Simulation summary

Q: What does DFT (PBEsol) give for LaYScAlO6 (I-4, No. 82)?
A: The density is 5.737 g cm⁻³, the mean nearest-neighbour (NN) spacing is 2.006 angstrom, the lattice parameter along the a axis is 5.434 angstrom, the lattice parameter c is 7.759 angstrom, the average distance from Al to its 6 nearest neighbors is 1.897 angstrom and the average distance from Sc to its 6 nearest neighbors is 2.052 angstrom.

Q: What does DFT (PBEsol) give for K3TeH (Pm-3m, No. 221)?
A: The density is 2.772 g cm⁻³, the mean nearest-neighbour (NN) spacing is 2.860 angstrom and the average distance from H to its 6 nearest neighbors is 2.641 angstrom.

Task: estimate the DFT (PBEsol) result for Cd2ZrTiO6 (R3, No. 146).
Answer: density 6.127 g cm⁻³, mean nearest-neighbour (NN) spacing 2.029 angstrom, lattice parameter along the a axis 5.512 angstrom, lattice parameter c 14.21 angstrom, average distance from Zr to its 6 nearest neighbors 2.108 angstrom and average distance from Ti to its 6 nearest neighbors 1.987 angstrom

Q: What does DFT (PBE) give for ZrSiGeO6 (P2, No. 3)?
A: The density is 2.840 g cm⁻³, the mean nearest-neighbour (NN) spacing is 1.717 angstrom, the lattice parameter along the a axis is 5.378 angstrom, the b lattice parameter is 6.178 angstrom, the lattice parameter c is 5.696 angstrom and the angle between the a and c axes of the conventional cell is 117.2 deg.

Task: estimate the DFT-LDA result for CoIrNi2Si8 (C2/m).
Answer: density 6.201 g cm⁻³, mean nearest-neighbour (NN) spacing 2.309 angstrom, lattice parameter along the a axis 12.68 angstrom, b lattice parameter 3.806 angstrom, lattice parameter c 6.675 angstrom and angle between the a and c axes of the conventional cell 99.43 deg

Q: What does DFT (PBE) give for GaAl3PSbAs2 (Amm2, No. 38)?
A: The density is 3.858 g cm⁻³, the mean nearest-neighbour (NN) spacing is 2.465 angstrom, the lattice parameter along the a axis is 4.100 angstrom, the b lattice parameter is 8.217 angstrom, the lattice parameter c is 11.58 angstrom and the average distance from Sb to its 4 nearest neighbors is 2.608 angstrom.

Task: estimate the DFT (PBE) result for CsLiBrCl (P4/nmm, No. 129).
Answer: density 3.281 g cm⁻³, mean nearest-neighbour (NN) spacing 2.725 angstrom, lattice parameter along the a axis 5.150 angstrom, lattice parameter c 9.738 angstrom, mean nearest-neighbour distance of Br 2.727 angstrom and mean nearest-neighbour distance of Cl 2.338 angstrom

Q: What does DFT (PBEsol) give for SiAsPO7 (P21, No. 4)?
A: The density is 4.031 g cm⁻³, the mean nearest-neighbour (NN) spacing is 1.615 angstrom, the lattice parameter along the a axis is 4.430 angstrom, the b lattice parameter is 7.309 angstrom, the lattice parameter c is 6.459 angstrom and the angle between the a and c axes of the conventional cell is 104.3 deg.

Q: What does DFT (PBE) give for NaLi3F4 (Pm-3m)?
A: The density is 2.538 g cm⁻³, the mean nearest-neighbour (NN) spacing is 2.140 angstrom, the lattice parameter along the a axis is 4.280 angstrom, the average distance from Li to its 6 nearest neighbors is 2.140 angstrom and the average distance from Na to its 6 nearest neighbors is 2.140 angstrom.

Task: estimate the PBE+D3(BJ) result for SnGeBi3SbTe8 (Cm).
Answer: density 7.247 g cm⁻³, mean nearest-neighbour (NN) spacing 3.012 angstrom, lattice parameter along the a axis 27.58 angstrom, b lattice parameter 4.343 angstrom, lattice parameter c 7.534 angstrom and angle between the a and c axes of the conventional cell 95.33 deg

Task: estimate the DFT (PBEsol) result for Al2B3As2P3 (Cm, No. 8).
Answer: density 3.515 g cm⁻³, mean nearest-neighbour (NN) spacing 2.083 angstrom, lattice parameter along the a axis 11.84 angstrom, b lattice parameter 3.480 angstrom, lattice parameter c 8.608 angstrom and angle between the a and c axes of the conventional cell 118.7 deg

Q: What does DFT (PBEsol) give for CsRbSnIBr5 (Imm2, No. 44)?
A: The density is 4.439 g cm⁻³, the mean nearest-neighbour (NN) spacing is 2.919 angstrom, the lattice parameter along the a axis is 7.686 angstrom, the b lattice parameter is 7.760 angstrom, the lattice parameter c is 10.83 angstrom and the mean nearest-neighbour distance of I is 2.834 angstrom.

Q: What does DFT (PBEsol) give for In3GaP4 (Amm2, No. 38)?
A: The density is 4.651 g cm⁻³, the mean nearest-neighbour (NN) spacing is 2.452 angstrom, the lattice parameter along the a axis is 4.078 angstrom, the b lattice parameter is 8.165 angstrom, the lattice parameter c is 11.54 angstrom and the average distance from P to its 4 nearest neighbors is 2.500 angstrom.

Task: estimate the DFT (PBEsol) result for Ni6CuIn2Au3 (Pmm2, No. 25).
Answer: density 11.12 g cm⁻³, mean nearest-neighbour (NN) spacing 2.478 angstrom, lattice parameter along the a axis 4.255 angstrom, b lattice parameter 4.994 angstrom, lattice parameter c 8.686 angstrom and average distance from In to its 6 nearest neighbors 2.553 angstrom

Q: What does DFT (PBEsol) give for Sc3InGa2N6 (P3m1)?
A: The density is 4.885 g cm⁻³, the mean nearest-neighbour (NN) spacing is 2.021 angstrom, the lattice parameter along the a axis is 3.410 angstrom, the lattice parameter c is 15.98 angstrom, the average distance from In to its 4 nearest neighbors is 2.127 angstrom and the average distance from Ga to its 4 nearest neighbors is 2.015 angstrom.

Q: What does DFT (PBE) give for Ga4Al3Zn (Cm, No. 8)?
A: The density is 4.493 g cm⁻³, the mean nearest-neighbour (NN) spacing is 2.524 angstrom, the lattice parameter along the a axis is 12.12 angstrom, the b lattice parameter is 4.292 angstrom, the lattice parameter c is 7.986 angstrom and the angle between the a and c axes of the conventional cell is 130.8 deg.

Task: estimate the DFT (r2SCAN) result for Cd6Te3SSe2 (Cm).
Answer: density 5.521 g cm⁻³, mean nearest-neighbour (NN) spacing 2.669 angstrom, lattice parameter along the a axis 16.50 angstrom, b lattice parameter 4.463 angstrom, lattice parameter c 10.58 angstrom and angle between the a and c axes of the conventional cell 105.6 deg

Task: estimate the DFT (PBEsol) result for GeSn3O8 (P2/m).
Answer: density 6.714 g cm⁻³, mean nearest-neighbour (NN) spacing 1.991 angstrom, lattice parameter along the a axis 4.672 angstrom, b lattice parameter 3.141 angstrom, lattice parameter c 9.383 angstrom and angle between the a and c axes of the conventional cell 90.62 deg

Q: What does DFT (PBEsol) give for Co8Si2VGe (Pm, No. 6)?
A: The density is 8.524 g cm⁻³, the mean nearest-neighbour (NN) spacing is 2.318 angstrom, the lattice parameter along the a axis is 4.841 angstrom, the b lattice parameter is 3.689 angstrom, the lattice parameter c is 7.107 angstrom and the angle between the a and c axes of the conventional cell is 91.67 deg.

Q: What does DFT (PBEsol) give for Mg4Cd4S4TeSe3 (Imm2, No. 44)?
A: The density is 4.148 g cm⁻³, the mean nearest-neighbour (NN) spacing is 2.519 angstrom, the lattice parameter along the a axis is 8.409 angstrom, the b lattice parameter is 8.423 angstrom, the lattice parameter c is 11.75 angstrom and the average distance from Se to its 4 nearest neighbors is 2.600 angstrom.

Q: What does DFT (PBE) give for In6As4SbP (Cm, No. 8)?
A: The density is 5.239 g cm⁻³, the mean nearest-neighbour (NN) spacing is 2.656 angstrom, the lattice parameter along the a axis is 7.616 angstrom, the b lattice parameter is 13.21 angstrom, the lattice parameter c is 7.619 angstrom and the angle between the a and c axes of the conventional cell is 109.3 deg.

Q: What does DFT (r2SCAN) give for Na2Bi2S3O (Imm2)?
A: The density is 5.545 g cm⁻³, the mean nearest-neighbour (NN) spacing is 2.605 angstrom, the lattice parameter along the a axis is 5.472 angstrom, the b lattice parameter is 5.575 angstrom, the lattice parameter c is 11.31 angstrom and the average distance from S to its 6 nearest neighbors is 2.816 angstrom.

Task: estimate the DFT (PBE) result for Ge3SnSi2N8 (R-3m, No. 166).
Answer: density 5.887 g cm⁻³, mean nearest-neighbour (NN) spacing 1.885 angstrom, lattice parameter along the a axis 5.847 angstrom, lattice parameter c 14.43 angstrom, average distance from Si to its 4 nearest neighbors 1.823 angstrom and average distance from Sn to its 4 nearest neighbors 2.118 angstrom

Q: What does DFT (PBEsol) give for Hf2TiN3 (R32, No. 155)?
A: The density is 11.20 g cm⁻³, the mean nearest-neighbour (NN) spacing is 2.207 angstrom, the lattice parameter along the a axis is 5.217 angstrom, the lattice parameter c is 8.433 angstrom, the average distance from Ti to its 6 nearest neighbors is 2.228 angstrom and the average distance from Hf to its 6 nearest neighbors is 2.240 angstrom.

Task: estimate the DFT (PBE) result for Al5GaAs4Sb2 (P1, No. 1).
Answer: density 4.035 g cm⁻³, mean nearest-neighbour (NN) spacing 2.517 angstrom, lattice parameter along the a axis 7.220 angstrom, b lattice parameter 7.224 angstrom, lattice parameter c 7.224 angstrom and average distance from Ga to its 4 nearest neighbors 2.559 angstrom

Task: estimate the DFT (PBE) result for Mn3Co3AsP2 (P-62m, No. 189).
Answer: density 7.430 g cm⁻³, mean nearest-neighbour (NN) spacing 2.307 angstrom, lattice parameter along the a axis 5.913 angstrom, lattice parameter c 3.532 angstrom, average distance from P to its 9 nearest neighbors 2.403 angstrom and average distance from As to its 9 nearest neighbors 2.397 angstrom

Task: estimate the DFT (r2SCAN) result for Ge9SnSi2 (Cm, No. 8).
Answer: density 4.944 g cm⁻³, mean nearest-neighbour (NN) spacing 2.441 angstrom, lattice parameter along the a axis 14.98 angstrom, b lattice parameter 4.016 angstrom, lattice parameter c 9.628 angstrom and angle between the a and c axes of the conventional cell 106.0 deg

Task: estimate the DFT (PBEsol) result for SnSiO4 (C2221, No. 20).
Answer: density 3.613 g cm⁻³, mean nearest-neighbour (NN) spacing 1.693 angstrom, lattice parameter along the a axis 7.192 angstrom, b lattice parameter 7.211 angstrom, lattice parameter c 7.472 angstrom and average distance from Sn to its 4 nearest neighbors 1.940 angstrom

Q: What does DFT (r2SCAN) give for CsKAg2TiTe4 (Pma2, No. 28)?
A: The density is 4.963 g cm⁻³, the mean nearest-neighbour (NN) spacing is 2.938 angstrom, the lattice parameter along the a axis is 15.02 angstrom, the b lattice parameter is 6.494 angstrom, the lattice parameter c is 6.492 angstrom and the average distance from Cs to its 18 nearest neighbors is 4.236 angstrom.

Q: What does DFT (PBE) give for Na2In3SnPb2 (Pmmm, No. 47)?
A: The density is 6.889 g cm⁻³, the mean nearest-neighbour (NN) spacing is 3.350 angstrom, the lattice parameter along the a axis is 4.829 angstrom, the b lattice parameter is 4.890 angstrom, the lattice parameter c is 9.428 angstrom and the average distance from Pb to its 12 nearest neighbors is 3.435 angstrom.

Task: estimate the DFT (PBE) result for PbTa3C2Ge2 (Cmm2, No. 35).
Answer: density 9.389 g cm⁻³, mean nearest-neighbour (NN) spacing 2.271 angstrom, lattice parameter along the a axis 6.407 angstrom, b lattice parameter 8.856 angstrom, lattice parameter c 5.731 angstrom and average distance from Ta to its 2 nearest neighbors 2.035 angstrom

Q: What does DFT (PBEsol) give for Ta3TiZn2Si2 (Fmm2, No. 42)?
A: The density is 10.70 g cm⁻³, the mean nearest-neighbour (NN) spacing is 2.745 angstrom, the lattice parameter along the a axis is 5.576 angstrom, the b lattice parameter is 7.765 angstrom, the lattice parameter c is 11.15 angstrom and the average distance from Ti to its 12 nearest neighbors is 2.765 angstrom.